{"compound": "orthorhombic Nb2Ti3Zn3", "space_group": "Immm", "method": "r2SCAN", "log-log slope of magnetic moment versus volume": 1.57, "inverse volume compressibility [GPa]": 126}